DFT results

When the first transition state in the aqueous cleavage of the Si-N bond of Si(NH2)3-NH2 (a cluster model of silicon nitride) by water (2 further explicit waters, in pure water, associative path; at this point: Si-O forms) is calculated with ωB97M-V/SMD//B3LYP-D4, the Wiberg bond index (WBI) for the Si-N bond to the departing group is 0.51, the IAO-derived charge of the silicon center is 1.74 e, the charge of the departing N atom in the intrinsic atomic orbital basis is -0.78 e and the forming-bond Si–O Wiberg index is 0.14. When a Cl atom (bonded to Hf; one of 2 alike) of intact adsorbed HfCl4 on hydroxylated (-111) facet of m-HfO2 bearing 2.3 terminal and 2.3 bridging OH groups plus 2.3 adsorbed H2O per nm² (adsorbate coverage of 0.76 per nm²) is calculated with PBEsol ΔSCF on r2SCAN+rVV10 geometries (remark: not checked against measurements; a bond of the surface opens), the EB(Cl 2p3/2) − EB(Cl 2p3/2, Cl bonded to Hf in HfCl4 gas) is -2.91 eV. We ran HSE06 ΔSCF on r2SCAN geometries on the Be-Ti pair (Be_Si–Ti_Si) in 4H-silicon carbide (space group No. 186) (4H polytype, charge -2, on the Si site with 4 C at 1.89 to 1.90 Å and the Si site with 4 C at 1.88 to 1.89 Å, atom: C with 2 Si at 1.81 Å, 1 Be at 1.91 Å and 1 Ti at 1.93 Å, 1.9 Å from the defect) (remark: such values missed their lab check) and found that its ΔEB(C 1s) relative to the same site in the perfect lattice is -2.11 eV and its C 1s BE shift referenced to the mean over C sites in the pristine host is -2.13 eV. We ran LAK on r2SCAN geometries on GaAs (F-43m) with Y on 3.12% of the Ga sites (6.9×10²⁰ cm⁻³) (periodic array of neutral dopants, at the undoped r2SCAN lattice, no spin-orbit coupling) (remark: not checked against measurements) and found that its dopant-induced VB edge shift (host-core reference) is -0.056 eV, its valence-band-edge spectral weight after doping is 97 %, its projection of the VBM state onto Y is 3.5 %, its host-core-aligned shift of the conduction band minimum (CBM) with doping is 0.012 eV, its spectral weight retained by the conduction band edge is 89 % and its projection of the CBM state onto Y is 0.1 %. We ran r2SCAN ΔSCF on r2SCAN+rVV10 geometries on a C atom (bonded to H, O and 2 C) of intact adsorbed iPrOH on pristine Pt(111) (adsorbate coverage of 0.94 per nm²) and found that its BE(C 1s) relative to the Fermi edge with single-line experimental calibration is 285.69 eV. We ran ωB97M-V/C-PCM//B3LYP-D4 on the aqueous reaction H3PO4 + In(OH)2(NHInF(OH)(H2O))(H2O) → P(O)(OH)2(OInF(OH)(H2O)) + In(OH)2(NH2)(H2O) (pure water as a continuum only, non-dissociated solutes at 1 mol/L) (remark: checked against only a few measurements) and found that its Gibbs free energy of reaction at 25 °C is -34.4 kJ/mol. When the band of the O-H stretch of weakly hydrogen-bonded OH bonded to Si (4 modes per cell) at the reacting site before the step O-MoOCl3* + H2O → O-MoOCl2(OH)* + HCl (earlier: MoOCl4 binds at O-H and loses Cl as HCl) on α-cristobalite SiO2(101) with 4.9 single silanols per nm² (1.6 nm² cell) is calculated with r2SCAN+rVV10, the mean internuclear distance r of the bonds taking part in the stretch is 0.964 angstrom, the interatomic force constant along the bond axis, from the Cartesian Hessian is 48.6 eV/Å² and the dHB(H···Cl/O) is 2.53 angstrom. When the germanium interstitial (Ge_i) in the vicinity of the interface between HfO2/SiO2 and Si0.75Ge0.25(001) coherently strained to silicon (0.9 Å into the Si0.75Ge0.25 from interface 4, the lower (001) face of Si0.75Ge0.25 against SiO2, bonded to 3 O at charge +2, bonded to 2 Si at charge -1) is calculated with HSE06 (remark: one site in one model; one charge is only metastable; this method missed its lab check; includes rebonding), the vertical transition level relative to the valence band maximum of Si0.75Ge0.25, q = -1 → 0 is 0.61 eV, the energy gained by relaxing the defect in charge state 0 from the geometry of charge state -1 is 1.08 eV and the ΔQ between the relaxed geometries of charge states 0 and -1 is 20.6 amu^½ Å. When the reaction Si-C + H2S → Si-SH + H-C of one molecule with one Si-C bond in a-SiC:H with 42 at.% H (modeled as Si40C44H60) (one representative site: d(Si–C) = 1.88 Å, attacked Si neighbors 4 C, leaving C neighbors 2 H + 2 Si, ∠Si–C–X = 107°, 108°, 111° from this bond) is calculated with PBE0-D3(BJ) on r2SCAN+rVV10 geometries (remark: the same calculation in r2SCAN+rVV10 missed its lab check on reaction energies; the glass is a bond-switching model), the reaction energy relative to the gas-phase molecule and the pristine glass (negative = exothermic) is 1.45 eV. When the gas-phase reaction Ti(OMe)3(OtBu) → Ti(OMe)3 + OtBu is calculated with a collision-limit estimate on r2SCAN-D4//PBE0-D3(BJ) (remark: not checked against measurements), the upper bound on log10(k∞/s⁻¹) at 200 °C is -24.7, the upper bound on log10(k∞/s⁻¹) at 300 °C is -16.8 and the upper bound on log10(k∞/s⁻¹) at 400 °C is -11.3. When a substitutional C impurity at the Zn site in ordered Mg0.5Zn0.5Se (space group No. 115) (alloy with ordered site occupancies) is calculated with r2SCAN+rVV10 with HSE06 band edges, the maximum stable charge state is 2 e. We ran HISS on a substitutional Fe impurity at the Hf site in ordered Hf0.5Zr0.5O2 (space group No. 7) (total spin moment of 5 μB in the -1 charge state and 4 μB in the -2 charge state) (remark: such barriers missed their lab check, and real ones can be far lower) and found that its classical electron capture barrier at charge -1 from the configuration coordinate diagram is 0.77 eV and its Marcus barrier height for electron trapping at the defect with charge -1 is 0.71 eV. We ran PBEsol on r2SCAN geometries on a substitutional Zn impurity at the C site in tungsten carbide (WC) (space group No. 187) (remark: not checked against measurements) and found that its solution energy of Zn relative to bulk Zn and diamond is 6.72 eV. We ran HSE06 on r2SCAN geometries on an O atom (bonded to 1 In, 1 Ga and 2 Zn; 3.31 Å from the defect) at an O vacancy holding one H (charge -1; as H on metal; the missing O was bonded to 1 In, 1 Ga and 2 Zn; nearest metals Zn at 1.5 Å, Ga at 1.7 Å, Zn at 2.0 Å, In at 2.6 Å and Ga at 3.5 Å) in amorphous phase of In-Ga-Zn-O with 1:3:6 cation stoichiometry (remark: such values missed their lab check; a learned potential made the glass; metals trap two of the electrons, and in HSE06 such forms are almost never as stable as charge +1) and found that its oxygen-17 quadrupolar coupling C_Q is -2.46 MHz. We ran ωB97M-V/SMD//B3LYP-D4 on the reaction of the HF2⁻ anion with Si(OH)2F–OSi(OH)3 (model compound for SiO2) that cleaves the Si–O linkage in water (2 additional explicit water molecules, 1 M etchant, associative mechanism) (remark: this method missed its lab check) and found that its gas-phase electronic contribution to ΔG‡ at 25 °C is 90.8 kJ/mol, its implicit solvation contribution to the free energy barrier at 25 °C is -58.6 kJ/mol, its ΔZPE‡ at 25 °C is 2.7 kJ/mol, its ΔH_therm contribution to ΔG‡(25 °C) is -2.5 kJ/mol and its −TΔS‡ at 25 °C is 5.9 kJ/mol. We ran r2SCAN+rVV10 on a top Hf atom (originally bonded to 6 F) carrying 4 CH3COO (the surface has 4 F fewer) on HfF4(100) (1.52 nm² slab cell) (remark: a state may be metastable) and found that its Bader partial charge on the hafnium atom is 2.90 e, its net Bader charge of all ligands is -2.62 e, its outward displacement of the Hf atom is 0.19 angstrom, its shortest bond distance from the Hf atom to the surface is 2.10 angstrom and its number of surface bonds retained by the Hf atom is 4. We ran PBEsol on diffusion of the pair of substitutional Al and a vacancy on Si sites in bulk fluorite CoSi2 (remark: not checked against measurements) and found that its migration energy barrier is 1.85 eV. When an In atom (neighbours O at 2.08, 2.10, 2.15, 2.15 and 2.18 Å; nearest metal Ga at 3.05 Å; 4.96 Å from the defect) at an O vacancy holding one H (charge 0; as H on metal; the missing O was bonded to 1 In, 1 Ga and 2 Zn; nearest metals Zn at 1.9 Å, Ga at 1.9 Å, Zn at 2.4 Å, In at 2.4 Å and Ga at 2.6 Å) in amorphous phase of In-Ga-Zn-O with 3:2:1 cation stoichiometry is calculated with LAK on r2SCAN geometries (remark: not checked against measurements; a learned potential made the glass; the isotropic part lacks core polarization; this form is never the stable one in HSE06), the a_iso(¹¹⁵In) is 23.5 MHz, the smallest-magnitude principal value of the ¹¹⁵In hyperfine tensor is 21.5 MHz, the A_mid(¹¹⁵In) (hyperfine principal value of intermediate magnitude) is 22.0 MHz and the largest-magnitude eigenvalue of the In-115 hyperfine matrix is 27.1 MHz. We ran r2SCAN+rVV10 on the reaction AsH2C(CH3)3(g) → AsHC(CH3)3* + H* (dissociative adsorption; AsHC(CH3)3 goes to the Ga atom and H to the As atom) at two bonded surface atoms (bare Ga and bare As) on clean GaAs (111)A substrate with the (2×2) surface structure (in-plane supercell area 1.66 nm²) and found that its transition-state interatomic distance of the As–Ga bond made in the reaction is 2.49 angstrom, its transition-state interatomic distance of the H–As bond made in the reaction is 1.75 angstrom, its TS bond length of the As–H bond that is cleaved is 1.90 angstrom and its lower bound on the magnitude of the imaginary frequency at the transition state is 760 cm⁻¹. When an Ar interstitial in greenockite (cadmium sulfide) (Δμi = 0 for all elements, relative to the elemental phases) is calculated with r2SCAN+rVV10 with HSE06 band edges (remark: a lower state may be missing; not checked against measurements), the defect formation energy E^f for a mid-gap Fermi level is 2.09 eV and the equilibrium charge state for a mid-gap Fermi level is 0.00 e. When an ordered monolayer of the phosphonic acid C18H39O3P (R-PO(OH)2 → RPO3H* + ½ H2, R = octadecyl) on bare θ-TaN(0001), ending in Ta (packing density 3.84 molecules/nm², 2 per supercell) is calculated with rev-vdW-DF2 (remark: this kind of calculation missed its lab check; a head's P has sunk onto the metal, so it's no plain phosphonate; a packing that reacted further is lower, so the layer may not last; a proton has passed between the heads, so the equation gives their average form), the monolayer thickness d between the uppermost atoms of the uncoated substrate and of the molecules, neglecting H is 18.6 angstrom. We ran HSE06 on an added F atom (bonded to 1 Si at 1.58 Å; 1.5 Å into the amorphous SiO2 from the interface) at an O vacancy with added 2 F (charge 0; at the interface) in a stack of a-SiO2-coated a-InGaZnO4 (model structure 2) (remark: one small model of the interface) and found that its IAO atomic charge of fluorine in the electronic ground state is -0.53 e. We ran TASK on r2SCAN geometries on InP (F-43m) with a substitutional yttrium concentration of 1.2×10²¹ cm⁻³ (6.25% of the indium sublattice) (non-SOC calculation, ordered array of charge-neutral dopants, undoped r2SCAN+rVV10 cell parameters) (remark: the same calculation in HSE06 missed its lab check) and found that its theoretical ΔEg on doping (host-like band edges) is 0.257 eV. When CH3CH2I* dissociation to C2H5* + I* on O/Mo(110) with 10.7 O atoms/nm² (slab cell with a surface area of 1.12 nm²) is calculated with RPBE//rev-vdW-DF2 (remark: the layer has a lower arrangement that the search missed; the barrier may be too high, as the path starts above the reactants' lowest state; the layer rearranges into a higher form than its reference, and a lower one may exist), the Ea from the adsorbed reactant is 1.23 eV, the reverse barrier height, Eb,rev, from products at infinite separation on the surface is 2.13 eV and the transition-state energy relative to that on the clean surface, both referenced to the gas phase is 1.21 eV.